Computed values

ordered In₀.₅Ga₀.₅AlO₃ (#146), -1% biaxial strain in the (0001) plane; DFT-PBE; strain energy 3.064 meV/atom; average in-plane stress (tensile positive) -4.587 GPa